1. InGaZnO4 in the amorphous phase, O atom (bonded to 2 In and 2 Zn; 2.82 Å from the defect) at an O vacancy holding one H (charge +1; as H on metal; the missing O was bonded to 3 In and 1 Ga; nearest metals In at 2.1 Å, In at 2.2 Å, Ga at 2.3 Å, In at 2.3 Å and Ga at 3.3 Å): HSE06 on r2SCAN geometries (remark: such values missed their lab check; a learned potential made the glass) ¹⁷O quadrupolar coupling constant C_Q 2.80 MHz